With r2SCAN meta-GGA, we obtain for the (Si_In + Be_In) complex in zinc blende indium monophosphide (charge 0, Cs symmetry, local vibrational mode: the 11th highest of 12 found about its light atoms, in a phonon gap) (remark: further local modes may be missing; the cell may be too small) a share of the mode's kinetic energy (on the defect's Si) of 0.28, a share of the mode's kinetic energy (on a P 2.32 Å from the defect's Si, the higher in share of 2 such) of 0.22, a share of the mode's kinetic energy (on a P 2.34 Å from the defect's Si) of 0.12, a share of the mode's kinetic energy (on a P 2.33 Å from the defect's Si) of 0.05, a share of the mode's kinetic energy (on a P 2.32 Å from the defect's Si, the lower in share of 2 such) of 0.04 and an angle of the motion from a ⟨110⟩ direction (for the defect's Si) of 26 degrees.
With RPBE, we obtain for an isolated W adatom on Cu(100) covered with 0.25 ML of S (remark: not checked against measurements; the adatom is metastable, as it's lower once it enters or rearranges the surface; it may sink or react before it hops; the added element's arrangement is assumed) a hopping diffusion barrier in the easiest direction of 1.299 eV.
With r²SCAN+rVV10, we obtain for a Sc_Ge center in ordered GeSe₀.₂₅S₀.₇₅ (P1̄) (atomically ordered alloy, substitution at the 2i Wyckoff site, 3 neighbouring S atoms, average site–S distance 2.44 Å) a distance from the Sc atom to its nearest neighbour, S (charge +1) of 2.52 Å and a displacement of the Sc atom from the lattice site (charge +1) of 0.37 Å.
Calculations on a C atom (in C5H5MgO3; bonded to H, O and 2 C; one of 2 alike) of the adsorbed product of the step O-Mg(C5H5)* + O3 → O-Mg(C5H5O3)* (earlier: MgCp2 binds at O-H and loses Cp as CpH) on hydroxylated MgO(111) substrate with 13.1 × 10¹⁴ bridging OH groups/cm² (coverage = 1.09/nm2) with HSE06 ΔSCF on r²SCAN+rVV10 geometries (remark: its lab check passed, but had no case like this; the product may have lower forms) yield a core-level C 1s binding energy (from the vacuum level of the adsorbate-free surface, calibrated to one measured line) of 289.46 eV.
With r2SCAN meta-GGA, we obtain for a Zn atom (bonded to 4 O and 1 H; to 4 O without the defect; 1.74 Å from the defect) at an O vacancy holding two H (charge 0; as two H on metals; the missing O was bonded to 3 Ga; nearest metals Ga at 1.8 Å, Ga at 2.1 Å, Ga at 2.2 Å, Ga at 3.1 Å and Zn at 3.4 Å) in amorphous gallium-zinc oxide (5:1 Ga:Zn) (remark: such values missed their lab check; a learned potential made the glass) a quadrupole coupling C_Q of ⁶⁷Zn of 17.8 MHz and a field-gradient asymmetry η of 0.35.
With harmonic transition-state theory on optB88-vdW//rev-vdW-DF2, we obtain for the reaction Ir(EtCp)(cod)* + O* → Ir(cyclo[C(CHCH3)CHCHCHCH])(cod)* + OH* on Ir(211) (cod: 1,5-cyclooctadiene) (remark: the same calculation in rev-vdW-DF2 missed its lab check on barriers; an adsorbate's ring lies on the surface, and has nearly left its metal; a lower path, on which other bonds change too, may exist; the barrier may be far too high, as the path may not begin at the reactant's lowest pose) a log10 of the forward rate constant in s⁻¹ (200 °C, per site at unit coverages) of -3.4, a log10 of the forward rate constant in s⁻¹ (300 °C, per site at unit coverages) of -0.4, a log10 of the forward rate constant in s⁻¹ (400 °C, per site at unit coverages) of 1.7 and a log10 of the backward rate constant in s⁻¹ (300 °C, per site at unit coverages) of -8.6.
Calculations on a freestanding (001)-oriented ZrO₂ thin film 6 cation layers thick, cut from the ferroelectric orthorhombic Pca2_1 phase (polar axis [001], (1×2) slab, 2 OH⁻/H⁺ adsorbed on the positive/negative faces and 1 Zr-site Ce per 53 Å² cell, dopants in the first cation layer of the positively polarized face) with r²SCAN+rVV10 (remark: not checked against measurements) yield a mean change on doping in the bond vectors of cation layer 1 (counted from the polarization's positive face) of 0.14 Å, a mean change on doping in the bond vectors of cation layer 2 (counted from the polarization's positive face) of 0.07 Å, a mean change on doping in the bond vectors of cation layer 3 (counted from the polarization's positive face) of 0.03 Å, a mean change on doping in the bond vectors of cation layer 4 (counted from the polarization's positive face) of 0.01 Å, a mean change on doping in the bond vectors of cation layer 5 (counted from the polarization's positive face) of 0.01 Å and a mean change on doping in the bond vectors of cation layer 6 (counted from the polarization's positive face) of 0.00 Å.
Calculations on a Ta_Ge center in germanium-I with HSE06 hybrid DFT yield a distance from the Ta atom to its nearest neighbour, Ge (charge 0) of 2.51 Å and a displacement of the Ta atom from the lattice site (charge 0) of 0.16 Å.
With r²SCAN with half a core hole, we obtain for an O atom (of a hydroxyl; neighbours Ga at 1.88 Å (which has 4 O), In at 2.14 Å (6 O); H at 0.973 Å; 0.97 Å from the defect) at interstitial H (charge +1; as a hydroxyl; nearest metals Ga at 2.4 Å, Ga at 2.6 Å, In at 2.7 Å, Ga at 2.9 Å and Ga at 3.6 Å) in amorphous indium-gallium oxide (1:5 In:Ga) (broadened by 1 eV, energy scale aligned to the experimental peak of ZnO) (remark: not checked against measurements; a learned potential made the glass) a peak cross-section of the O K-edge absorption (1st of 3 peaks) of 1.30 Mb, a peak cross-section of the O K-edge absorption (2nd of 3 peaks) of 1.20 Mb and a peak cross-section of the O K-edge absorption (3rd of 3 peaks) of 0.62 Mb.
Calculations on an unsupported 8-cation-layer Hf₀.₅Zr₀.₅O₂ (011) slab cleaved from the monoclinic P21/c phase (hafnium and zirconium in alternating planes, 1 × (replacement of 3 O with 2 N) on each side per 38 Å² surface cell) with one-shot HSE06 on r²SCAN+rVV10 orbitals and geometries (remark: this method missed its lab check; the k-mesh can miss a band edge) yield an ionisation energy (from the bulk band edge, face with the higher vacuum level) of 6.09 eV and an ionisation energy (from the bulk band edge, face with the lower vacuum level) of 6.05 eV.
With LC-ωPBE-D3(BJ)/SMD//B3LYP-D4, we obtain for the solution-phase Si-Si bond oxidation of SiH(OH)₂-SiH₃ (Si cluster model, oxidizer: H₂SO₅, solvent: water) (one-step oxidation mechanism, with 3 additional explicit waters, etchant as a preformed complex at 1 M) (remark: this method missed its lab check; the change with temperature is unreliable) a log10 of the Eyring rate per bond in s⁻¹ (80 °C, 1 mol/L of preassociated etchant) of -0.9 and a log10 of the Eyring rate per bond in s⁻¹ (130 °C, 1 mol/L of preassociated etchant) of -0.4.
With r2SCAN meta-GGA, we obtain for an O atom (of a hydroxyl; neighbours Zn at 1.99 Å (which has 4 O), Zn at 1.99 Å (4 O), In at 2.49 Å (4 O); H at 0.971 Å; 0.97 Å from the defect) at interstitial H (charge -1; as a hydroxyl; nearest metals Zn at 2.4 Å, Zn at 2.4 Å, In at 2.6 Å, In at 2.7 Å and Ga at 3.1 Å) in non-crystalline In–Ga–Zn oxide with [In]:[Ga]:[Zn] = 5:1:6 (remark: not checked against measurements; a learned potential made the glass; it may ionize in a larger cell; metals trap two of the electrons, and in HSE06 such forms are almost never as stable as charge +1; without the cell's charged background, about 0.2 eV higher per unit of positive charge; with the core hole its sign may differ) an initial-state O 1s binding-energy shift (relative to its element's mean in the defect-free film) of 0.90 eV and an initial-state O 1s binding-energy shift (relative to the same atom without the defect) of 0.10 eV.
With r²SCAN+rVV10, we obtain for the ligand transfer F* + Zn(C2H5)2 → C2H5* + ZnF(C2H5), which hands C2H5 to a top Al atom (originally bonded to 2 O and 2 F) on a-Al₂O₃ with 7.2 F/nm² (1.11 nm² supercell) (remark: this method missed its lab check on barriers; one patch of a glass that a learned potential made; the surface is metastable, as it has a lower form) an activation barrier (from the adsorbed state) of 0.49 eV, a transition-state energy (relative to the separated reactants) of -0.34 eV and a reverse barrier (from the adsorbed products) of 0.21 eV.
With r²SCAN ΔSCF on r²SCAN+rVV10 geometries, we obtain for a Cl atom (bonded to Ta, and to Ru of the surface; one of 2 alike) of intact adsorbed TaCl5 on Ru(0001)-(2×2) with 0.25 ML of O in hcp sites (coverage = 0.99/nm2) (remark: not checked against measurements) a core-level Cl 2p3/2 binding-energy shift (relative to Cl bonded to Ta in gaseous TaCl5, a mean over 5 such atoms, after adding the adsorbate-free surface's work function) of -1.96 eV, an initial-state part of the Cl 2p3/2 shift (relative to Cl bonded to Ta in gaseous TaCl5, a mean over 5 such atoms, after adding the adsorbate-free surface's work function) of 0.36 eV and a final-state (screening) part of the Cl 2p3/2 shift (relative to Cl bonded to Ta in gaseous TaCl5, a mean over 5 such atoms, after adding the adsorbate-free surface's work function) of -2.32 eV.
With harmonic transition-state theory on RPBE//rev-vdW-DF2, we obtain for the reaction Al(dmap)(CH3)2* → Al(dmap)(CH3)* + CH3* on Al/Cu-terminated η2-CuAl(001) (axes b < c < a) (dmap: 1-dimethylamino-2-propoxide) a log10 of the forward rate constant in s⁻¹ (200 °C) of 9.6, a log10 of the forward rate constant in s⁻¹ (300 °C) of 10.2, a log10 of the forward rate constant in s⁻¹ (400 °C) of 10.7, a log10 of the backward rate constant in s⁻¹ (300 °C, per site at unit coverages) of 4.0 and a log10 of the reaction probability per collision from the gas (300 °C) of -8.0.
Calculations on the (V_B + N_B) complex in h-boron nitride (P6₃/mmc) (at the measured lattice, charge -2, spin 1/2, about C1 symmetry, nucleus: B with 3 N at 1.43 to 1.47 Å, 2.46 Å from the atom with the most spin) with HSE06 hybrid DFT (remark: in a test radical the isotropic part was over 25% off the all-electron value) yield an isotropic ¹¹B hyperfine coupling a of -1.99 MHz and an axial ¹¹B hyperfine coupling b (A∥ = a + 2b) of 0.66 MHz.
Calculations on AcBbA BcCaB-stacked bilayer In₂S₃ (α-In₂Se₃ structure) with the tetrahedral sides facing each other (biaxial strain ε = +4%, site order: bottom to top, uppercase = anion) with r²SCAN+rVV10 (remark: not checked against measurements) yield an interlayer spacing between the facing atomic planes of 2.931 Å, an electrostatic potential step (vacuum above minus below) of 67.9 mV, an interlayer shear mode of rigid layers of 17.4 cm-1, an interlayer breathing mode of rigid layers of 26.5 cm-1, a mean electrostatic potential at the upper layer's atoms minus the lower's of 66.6 mV and an electron transfer from the lower layer to the upper of -0.84 ×10¹² cm⁻².
With PBEsol ΔSCF on r²SCAN geometries, we obtain for the (Sn_Hf + S_O) complex in monoclinic hafnium(IV) oxide (P2₁/c) (charge -2, on the O site with 3 Hf at 2.04 to 2.14 Å, atom: S with 4 Hf at 2.38 to 3.13 Å, 1 Sn at 2.65 Å and 8 O at 2.65 to 3.04 Å, part of the defect) (remark: such values missed their lab check, which had only other elements) a core-level S 2p binding-energy shift (relative to S on O's site at charge 0) of -0.50 eV.
Calculations on the aqueous cleavage of the Si-N bond of the silicon-rich nitride cluster model Si(SiH₃)₂(NH₂)-NHSiH₃ by OH⁻ (associative attack at 1 molar etchant, with 3 more water molecules included explicitly) with ωB97M-V/C-PCM//B3LYP-D4 (remark: this method missed its lab check) yield a Gibbs energy of the third intermediate relative to the separated reactants (adduct, 25 °C) of 11.5 kJ/mol, a Gibbs energy of the fourth intermediate relative to the separated reactants (adduct, 25 °C) of 40.6 kJ/mol, a Gibbs energy of the fifth transition state relative to the separated reactants (2 Si-N bonds break and H transfer, 25 °C) of 41.8 kJ/mol and a Gibbs energy of the product complex relative to the separated reactants (25 °C) of -24.6 kJ/mol.
Calculations on an O atom (bonded to 2 Ga and 1 Zn; 2.98 Å from the defect) at an O vacancy (charge 0; the missing O was bonded to 1 Ga and 2 Zn; nearest metals Ga at 1.5 Å, Zn at 1.6 Å, Zn at 1.8 Å, Zn at 2.9 Å and Zn at 3.8 Å) in amorphous gallium-zinc oxide (1:1 Ga:Zn) with r2SCAN meta-GGA (remark: such values missed their lab check; a learned potential made the glass) yield a quadrupole coupling C_Q of ¹⁷O of 5.11 MHz and a field-gradient asymmetry η of 0.77.
Calculations on the reaction N2H4 → NHNH2* + H* (dissociative adsorption) on bare Ag(111) (1.15 nm² cell) with r²SCAN+rVV10 (remark: this method missed its lab check on barriers) yield an activation barrier (from the adsorbed state) of 1.77 eV, a transition-state energy (relative to the separated reactants) of 1.07 eV and a reverse barrier of 0.44 eV.
With optB88-vdW//rev-vdW-DF2, we obtain for Rh(CH₂CHCH₂)₃* dissociation into Rh(CH₂CHCH₂)₂* and CH₂CHCH₂* on Rh(211) with 7.9 preadsorbed NH per nm² (supercell area of 1.78 nm²) (remark: the same calculation in rev-vdW-DF2 missed its lab check on clean surfaces' barriers) an energy of the transition state relative to the gas-phase reactant of -1.69 eV.
With PBEsol ΔSCF on r²SCAN+rVV10 geometries, we obtain for a surface Ti atom (bonded to 5 O, and to N of the adsorbate; 0.6 Å below the adsorbate-free surface's top heavy atom; one of 3 alike) beside the adsorbed product of the step Ta(NMe2)5 → Ta(NMe2)4* + NMe2* on clean anatase TiO₂(101) surface (coverage = 0.86/nm2) (remark: its lab check passed, but had no case like this; its calibration, in a metal, may not carry over; the product may have lower forms; less sure, as electrons probably drifted into a level that the hole pulls down; less sure for a transition metal in a compound) a core-level Ti 2p3/2 binding energy (from the vacuum level of the adsorbate-free surface, calibrated to one measured line) of 462.67 eV.
With LAK ΔSCF on r²SCAN geometries, we obtain for a Ga atom (neighbours O at 1.84, 1.85 and 1.88 Å; H at 1.52 Å; nearest metal In at 2.94 Å; 1.52 Å from the defect) at an O vacancy with one H 3.7 Å away (charge -1; as H on metal; the missing O was bonded to 2 Ga and 1 Zn; the metals nearest to the vacant site are Zn at 1.4 Å, In at 1.9 Å, Zn at 2.3 Å, Ga at 3.0 Å and Zn at 3.3 Å) in non-crystalline In–Ga–Zn oxide with [In]:[Ga]:[Zn] = 1:1:2 (remark: not checked against measurements; a learned potential made the glass; metals trap two of the electrons, and in HSE06 such forms are almost never as stable as charge +1; without the cell's charged background, about 0.2 eV higher per unit of positive charge) a core-level Ga 2p binding-energy shift (relative to its element's mean in the defect-free film) of 0.10 eV.
With r²SCAN+rVV10 on rescaled r²SCAN geometries, we obtain for boron trapped by the zirconium vacancy in zirconium(IV) carbide (ZrC) (Fm3̄m) (B in a 4C shell, host C pushed off the lattice, vacancy formation included, source B₂H₆, product H₂, removed Zr as the pure element) (remark: not checked against measurements) a solution energy (without zero-point energy) of 6.74 eV and a solution energy (with zero-point energy from r2SCAN) of 6.38 eV.
With ωB97M-V/C-PCM//B3LYP-D4, we obtain for the aqueous cleavage of the B-O bond of B(OH)2-OSi(OH)3 (a cluster model of borosilicate glass) by F⁻ (no further explicit waters, etchant at 1 mol/L, associative path) (remark: this method missed its lab check; with so few waters the barrier may be far off) a Gibbs energy barrier at 25 °C (largest rise from the reactants or any minimum reached first) of 91.8 kJ/mol and a log10 of the Eyring rate per bond in s⁻¹ (25 °C, 1 mol/L of etchant) of -3.3.
With r2SCAN meta-GGA, we obtain for a single He atom inserted into amorphous Ti₄₂Si₈N₅₀ (highest transition state along the easiest infinite diffusion path in a single cell, Ti neighbor distances 1.88/1.96/2.07 Å) (remark: a learned potential made the glass; no mode is imaginary here, as the unstable one also moves the host) a vibrational frequency of He in the fixed host (lowest of three modes) of 473 cm⁻¹, a vibrational frequency of He in the fixed host (middle of three modes) of 569 cm⁻¹ and a vibrational frequency of He in the fixed host (highest of three modes) of 673 cm⁻¹.
Calculations on the formation of [Fe(C₃H₂O₄)(OH)(H₂O)₂]⁻ from aqueous [Fe(C₃H₂O₄)(H₂O)₄] with release of H₂O and H⁺ (ligand, in any protonation state: malonate) with ωB97M-V/C-PCM//B3LYP-D4 with no outer waters and a literature proton hydration energy (remark: the same calculation in ωB97M-V/SMD missed its lab check) yield a pKa at 25 °C of 8.8.
With r²SCAN+rVV10, we obtain for the reaction Se-Se + HBr → Se-Br + H-Se of one molecule with one Se-Se bond in vitreous GeSe₂ (at one 2.34 Å bond picked as typical, with the attacked Se bonded to 1 Se and 1 Ge, and the leaving Se to 1 Se and 1 Ge at an angle of 102° to the bond, in the product) (remark: a learned potential made the glass; the attacked bond doesn't fully break) a distance from the attacked Se to the leaving Se of 2.67 Å, a distance from the attacked Se to the molecule's Br of 2.49 Å, a distance from the molecule's Br to the transferred H of 5.45 Å and a distance from the leaving Se to the transferred H of 1.48 Å.
Calculations on Ru(tmm)(CO)3 adsorbed on Al-terminated RuAl(100) precovered with 14.9 Al per nm² (1.61 nm² cell, tmm: trimethylenemethane) with rev-vdW-DF2 (remark: this method missed its lab check on clean surfaces; the surface itself rearranges; an adsorbed state may be short-lived; the layer is metastable) yield an adsorption energy (negative if bound) of -2.29 eV.
Calculations on the vapor-phase protolysis Ir(hfac)(CO)₂ + N₂H₄ -> Ir(NH₂NH)(CO)₂ + Hhfac (Hhfac: hexafluoroacetylacetone (enol), hfac: hexafluoroacetylacetonate) with transition-state theory with Eckart tunneling on PBE0-D3(BJ)//ωB97X-D3(BJ) (remark: the same calculation in ωB97M-V missed its lab check on rates) yield a log10 of the rate constant in cm³ molecule⁻¹ s⁻¹ (100 °C, high-pressure limit) of -21.7, a log10 of the rate constant in cm³ molecule⁻¹ s⁻¹ (200 °C, high-pressure limit) of -20.2, a log10 of the rate constant in cm³ molecule⁻¹ s⁻¹ (300 °C, high-pressure limit) of -19.3 and a log10 of the rate constant in cm³ molecule⁻¹ s⁻¹ (400 °C, high-pressure limit) of -18.6.
Calculations on a N_Se center in cubic zinc monoselenide (charge state -1, free-carrier scattering neglected, defect concentration 1 × 10²⁰ cm⁻³) with r²SCAN + T-matrix and Boltzmann transport (remark: this method missed its lab check on dopants that give free carriers) yield a lattice thermal conductivity at 300 K (with only the defect's mass change) of 16.6 W/(m K).